Computed values

| Formula | System | Functional | Remark | ΔE relative to AbA BcB stacking at 2 V/nm [meV per unit cell] |
|---|---|---|---|---|
| bilayer of MoSSe (Se-Mo-S from the bottom) on MoSSe (S-Mo-Se from the bottom) midway between AbA BcB and AbA CaC stacking | stacking order: bottom → top, anions: uppercase, applied field: D/ε0 out of plane, positive direction: up, geometry: fixed | r2SCAN+rVV10 | not checked against measurements | 12.85 |